DFT results

- aminated monoclinic HfO2(001), with 3.8 bridging NH2 and 3.8 bridging OH per nm², then modified (added HCl: 5.7 per nm²), recoil ejection of NH4 from the surface, kick along the outward normal to the group NH4 as a whole, which has no covalent bonds to the surface and whose N lies 0.54 Å below the highest atom, 1.06 nm² cell at 0 K, one trajectory after a recoil of 1.122 eV, the departing fragment being the kicked atoms with any ligands that hung on them, less any that have broken away: r²SCAN molecular dynamics (remark: may be off, as the trajectory didn't conserve energy well) upward displacement of the departing fragment at t = 14.8 fs 0.50 Å, upward displacement of the departing fragment at t = 31.3 fs 1.01 Å, upward displacement of the departing fragment at t = 50.8 fs 1.52 Å, upward displacement of the departing fragment at t = 74.8 fs 2.01 Å, upward displacement of the departing fragment at t = 104.8 fs 2.52 Å, upward displacement of the departing fragment at t = 136.3 fs 3.02 Å
- wurtzite beryllium oxide (P6$_{3}$mc), F$_{\mathrm{O}}$-v$_{\mathrm{Be}}$ pair, charge -1, atom: F with 3 Be at 1.68 to 1.70 Å, part of the defect: PBEsol ΔSCF on r²SCAN geometries (remark: such values missed their lab check, which had only other elements) F 1s BE shift referenced to the fluorine-on-oxygen defect with charge +1 -1.52 eV